When the ligand-exchange pathway from TiI₄ + SiCl₄ to TiClI₃ + SiCl₃I in the gas phase is calculated with transition-state theory with Eckart tunneling on r2SCAN-D4//ωB97X-D3(BJ) (remark: not checked against measurements), the log₁₀[k_∞(100 °C)/(cm³ molec⁻¹ s⁻¹)] is -32.9, the log₁₀[k_∞(200 °C)/(cm³ molec⁻¹ s⁻¹)] is -29.0, the log₁₀[k_∞(300 °C)/(cm³ molec⁻¹ s⁻¹)] is -26.5 and the log₁₀[k_∞(400 °C)/(cm³ molec⁻¹ s⁻¹)] is -24.7.

We ran r2SCAN on r2SCAN+rVV10 geometries on an S atom (bonded to H and C, and to Cu of the surface) of intact adsorbed BuSH on uncovered (111) face of copper (adsorbed at a surface density of 1.14 × 10¹⁴ per cm²) and found that its Q_Bader of S (ground state) is 0.00 e, its Bader charge of S with the core hole (hole charge included) is -0.13 e and its number of electrons gained by the adsorbate on core-hole formation from Bader analysis, which overestimates the charge transfer is 0.61.

We ran scalar-relativistic MP2 on the As + Kr system (two neutral atoms in free space) (ΔE = E_pair − ΣE_atom, lowest electronic state identified) (remark: not checked against measurements) and found that its interatomic potential energy U(r) at r = 3.25 Å is 0.122 eV, its interatomic potential energy U(r) at r = 3.5 Å is 0.038 eV and its interatomic potential energy U(r) at r = 3.75 Å is 0.003 eV.

We ran PBEsol on r2SCAN+rVV10 geometries on the IrO₂/o-Hf₀.₅Zr₀.₅O₂/IrO₂ stack in short circuit ((001)-oriented Pca2_1 film, O-terminated (100) electrodes) (8 cation planes thick, ordered alloy, rutile IrO2 strained to fit the film, abrupt single-domain model, polarization counted from cubic fluorite, polarized from bottom to top, with one O vacancy in the outermost layer at the bottom interface, one per 79 Å², neutral cell) (remark: not checked against measurements; includes a change in the film far from the defect; the film became distorted at an interface) and found that its uncorrected vacancy formation energy referenced to O₂ at 0 K is 2.47 eV.

When an O atom (of a hydroxyl; neighbours In at 2.15 Å (which has 6 O), In at 2.24 Å (5 O), In at 2.36 Å (6 O); H at 1.065 Å; 1.06 Å from the defect) at interstitial H (charge +1; as a hydroxyl; nearest metals In at 2.6 Å, In at 2.6 Å, In at 2.7 Å, In at 2.8 Å and In at 2.8 Å) in amorphous InZnO_x (In/Zn = 1/1) is calculated with DFT (r2SCAN) (remark: not checked against measurements; a learned potential made the glass; includes a lasting rearrangement of the glass; without the cell's charged background, about 0.2 eV higher per unit of positive charge; with the core hole its sign may differ), the initial-state contribution to the O 1s binding energy shift from the average over O atoms in the defect-free film is 0.76 eV and the initial-state ΔBE(O 1s) vs. the same atom without the defect is 0.42 eV.

When a silver substitutional on hafnium (AgHf) in monoclinic hafnium oxide in P2₁/c (net spin moment: 1 μB for charge +2, 0 μB for charge +1, metastable defect configuration for charge +1) is calculated with DD-r2SCAN (remark: the host also self-traps holes; from an extrapolated curve; such barriers missed their lab check, and real ones can be far lower), the classical hole capture barrier at charge +1 from the configuration coordinate diagram is 0.04 eV and the non-radiative hole-capture barrier by Marcus theory, starting from charge state +1 is 0.04 eV.

When the Ru(0001) surface reaction between an adsorbed hfac ligand and HCOOH* that produces H(hfac)* and HCOO* (Hhfac: hexafluoroacetylacetone (enol), hfac: hexafluoroacetylacetonate) is calculated with rev-vdW-DF2 (remark: not checked against measurements), the ΔE of reaction with adsorbates at infinite separation is -0.60 eV.

We ran r2SCAN+rVV10 on one CO2 molecule in organosilicate glass (SiCOH) with 25% of its bridges as Si-CH₂-Si (Si₃₂C₁₆O₄₈H₃₂ model) (at one cell's bottleneck, in a ring of 8 Si, 2 C and 6 O atoms, centred 2.06 Å from the nearest atom of the undisturbed glass, closest contact C to H 2.25 Å) (remark: not checked against measurements; the glass is a bond-switching model) and found that its bottleneck energy of the easiest permeation path through the glass, relative to the permeant in vacuum is 0.52 eV, its energy barrier for diffusion along the easiest path through the glass (highest point minus lowest-energy site) is 0.99 eV and its zero-point vibrational energy correction to the permeation barrier height is 0.04 eV.